{"compound": "RuAl", "space_group": "Pm-3m", "system": "random distribution of P on the Al sublattice, Al-site fraction 12%, overall site fraction 6.1/100", "method": "GGA-PBEsol", "root-mean-square displacement of the atoms from their lattice sites [Å]": 0.08, "largest principal strain against the perfect crystal at equal volume (in any cell, uncertain by up to 2 points) [%]": 0.2}